{"formula": "ZrLiGe", "sg": "P4/nmm", "xc": "DFT (r2SCAN)", "relative total energy ΔE of the half-Heusler structure [meV/atom]": 285}
{"formula": "PdRhAs", "sg": "P4/nmm", "xc": "DFT (r2SCAN)", "relative total energy ΔE of the half-Heusler structure [meV/atom]": 82}